DFT results

hydroxylated anatase TiO2(001) surface (4.7 terminal OH/nm²), Al atom (in C2H6Al; bonded to 2 C, and to 2 O of the surface) of the adsorbed product of the step O-H* + AlMe3 → O-AlMe2* + CH4, coverage 0.78 per nm²
functional: r²SCAN ΔSCF on r²SCAN+rVV10 geometries
remark: its lab check passed, but had no case like this; the real surface's full reconstruction is left out; its calibration, in a metal, may not carry over; the product may have lower forms
Al 2p3/2 binding energy (referenced to the vacuum level of the adsorbate-free surface, calibrated to one measured line): 78.13 eV

AlN(0001) with 75% F coverage relative to the top-layer Al sites, surface Al atom (bonded to 3 N, and to Cl of the adsorbate; 1.7 Å below the adsorbate-free surface's top heavy atom; one of 2 alike) beside intact adsorbed TiCl4, coverage 1.00 per nm²
functional: HSE06 ΔSCF on r²SCAN+rVV10 geometries
remark: its lab check passed, but had no case like this; the slab has an unscreened polarization field; the slab's own field lowers the top's lines by roughly 0.55 eV against the substrate's; its calibration, in a metal, may not carry over; a bond of the surface opens
Al 2p3/2 binding energy (referenced to the vacuum level of the adsorbate-free surface, calibrated to one measured line): 80.34 eV

hydroxylated α-Al2O3(0001), with 15.3 bridging OH per nm², Al atom (in C4H13AlN; bonded to 2 H and N, and to 2 O of the surface) of the adsorbed product of the step O-H* + AlH3(NEtMe2) → O-AlH2(NEtMe2)* + H2, coverage 0.73 per nm²
functional: HSE06 ΔSCF on r²SCAN+rVV10 geometries
remark: its lab check passed, but had no case like this; its calibration, in a metal, may not carry over; the product may have lower forms
Al 2p3/2 binding energy (referenced to the vacuum level of the adsorbate-free surface, calibrated to one measured line): 77.28 eV